Co4PdAl5 in P4/mmm, (101) surface, 8.3 Å film | BEEF-vdW | magnetization M 0.26 μB per atom
Cs2Te3 in Immm, (100)-oriented surface, thickness t = 4.4 Å | HSE06 | calculated band gap 1.76 eV
CsH2I in Pmmn, S substituting for I, 1 in 8 | rSCAN | net magnetic moment of the simulation cell (spin only) 1 Bohr magnetons | largest local magnetic moment (spin contribution) 0.518 Bohr magnetons
Cs4RuO4 in I4/m, (001) surface, 5.9 Å film | HSE06 (remark: not the ground state) | valence band maximum below the vacuum level 2.70 eV
Zr5NO2 in C2/c | HSE06 | DOS within ~0.4 eV of E_F 0.331 states/eV per atom
Ti3Sn in Pm-3m, Ce substituting for Ti, 1 in 24 | HSE06 | substitution energy 0.50 eV
CuNb2O6 in P-1, (100) surface, 7.3 Å film | HLE16 (remark: not the ground state) | calculated band gap 0.32 eV; vs lab value: CuNb2O6 (phase not stated): band gap = 1.9 eV (powder, p-type, solution combustion synthesis, calcined at 600 C)
Ge3Si5C6 in Cm, neutral Ge monovacancy (VGe) (next to 3 C), 42-atom supercell, referenced to the pure elements | PET-MAD-S 1.6 (machine-learned potential) | energy of formation 2.22 eV
HfTa2Ge2 in P4/mbm | PBEsol | DOS within ~0.2 eV of E_F 0.259 states/eV per atom | Voigt–Reuss–Hill shear modulus 108.1 GPa | modulus of elasticity (Hill average) 271.6 GPa | elastic stiffness c11 333.1 GPa | elastic stiffness c12 96.04 GPa | elastic stiffness c13 130.6 GPa
LaFeIrSi2 in I-4m2, (100)-oriented surface, thickness t = 8.1 Å | PBEsol | DOS within ~0.2 eV of E_F 0.689 states/eV per atom | spin polarization P close to the Fermi level -18.09 % | largest local magnetic moment (spin contribution) 1.805 Bohr magnetons
URuAl in P-62m, neutral Al interstitial, 27-atom cell, from the pure elements | SevenNet-0 (machine-learned potential) (remark: doubtful: a label or description may not fit the structure that was computed) | energy of formation -0.02 eV
Ti2NbIn in Fm-3m, substitutional Mn impurity at the Ti site (MnTi), 1 of 16 replaced | r2SCAN (remark: doubtful: the cells may be in different spin or electronic states, so their differences needn't come from the stated change) | cell length a 6.607 Å | average distance from the impurity site to the 8 nearest atoms 2.833 Å | volume change per atom 0.558 %